DFT results

Si86C14 glass (ρ = 2.503 g/cm³) by r²SCAN+rVV10 (remark: a learned potential made the glass) → c_v (harmonic, 100 K) 0.269 J/g·K, c_v (harmonic, 150 K) 0.438 J/g·K, c_v (harmonic, 200 K) 0.569 J/g·K, c_v (harmonic, 250 K) 0.663 J/g·K, c_v (harmonic, 300 K) 0.731 J/g·K, c_v (harmonic, 400 K) 0.816 J/g·K
In40O60 glass, Fe replacing In, arithmetic mean over sites by r²SCAN (remark: the same calculation in HSE06 failed its lab check; a learned potential made the glass) → transition level ε(+/0) measured from the VBM 0.76 eV
Al0.7Hf0.18Si0.12O0.66N0.66 glass by r²SCAN+rVV10 (remark: a learned potential made the glass) → material density 4.74 g/cm3
53.8In2O3–46.2SnO2 glass (mol%) by r²SCAN+rVV10 (remark: a learned potential made the glass; this method failed its lab check; its conductivities tend to be low) → Allen–Feldman thermal conductivity κ_AF at T = 600 K 0.846 W/(m·K)
53.7Ta2O5–31.5Y2O3–14.8ZrO2 glass (mol%) by r²SCAN+rVV10 (remark: a learned potential made the glass) → material density 7.089 g/cm3, Young's modulus 110.698 GPa, mean cation coordination number 6.255, average bond length 2.117 angstrom, formation energy per atom (E_form) -3.368 eV atom⁻¹
79Al2O3–21B2O3 glass (mol%) by r²SCAN+rVV10 (remark: a learned potential made the glass; this method failed its lab check; its conductivities tend to be low) → Allen–Feldman thermal conductivity κ_AF at T = 600 K 1.63 W/(m·K)
amorphous Ge35Sb13Se52 by r²SCAN with HSE06's shift (remark: a learned potential made the glass) → index of refraction at 1550 nm 3.322
43.1CaO–19.8Al2O3–37.1SiO2 glass (mol%) by r²SCAN+rVV10 (remark: a learned potential made the glass) → dielectric constant (electronic part) 2.68, static dielectric constant 8.58